{"formula": "Ta3W4Mo2", "sg": "P-3m1", "xc": "DFT (PBEsol)", "bulk modulus K [GPa]": 274}
{"formula": "CaMnGe2O7", "sg": "C2, No. 5", "case": "vanadium substituting for Ge, 1 in every 6 substituted", "xc": "DFT-LDA", "remark": "doubtful: it includes the strain energy of another functional's geometry", "substitution energy E_sub [eV]": -3.05}
{"formula": "CdZn5O6", "sg": "Cm", "xc": "DFT-LDA", "remark": "doubtful: it includes the strain energy of another functional's geometry", "formation energy per atom [eV per atom]": -1.52}
{"formula": "Ba2Si", "sg": "Pnma", "xc": "vdW-DF3-opt1", "average volume per atom [Å³/atom]": 36.5}
{"formula": "enargite-type copper thiophosphate", "case": "Pd substituting for Cu (Pd_Cu) (site 1 of 2), 1 in every 12 substituted", "xc": "r²SCAN+rVV10", "net spin magnetic moment per cell [Bohr magnetons]": 1, "max. atomic spin moment ms [Bohr magnetons]": 0.387}
{"formula": "RhPd7", "sg": "Fm-3m, No. 225", "case": "neutral vacant Rh site (Va_Rh), calculated in a cell of 32 atoms", "xc": "HSE06 hybrid DFT", "near-Fermi-level density of states (DOS, window half-width ≈ 0.4 eV) [states/eV per atom]": 1.259}
{"formula": "Ge3Si", "sg": "Cmcm, No. 63", "case": "neutral Si-on-Ge antisite defect (Si_Ge) (next to 4 Ge), calculated in a cell of 32 atoms", "xc": "HSE06 hybrid DFT", "computed largest energy gap near the Fermi level [eV]": 0.867, "computed energy separation between the highest filled and lowest empty states [eV]": 0.867}
{"formula": "RuSeTe", "sg": "P213, No. 198", "case": "(001) face, 12.3 Å thick film", "xc": "HSE06 hybrid DFT", "E_surf [J m⁻²]": 0.99}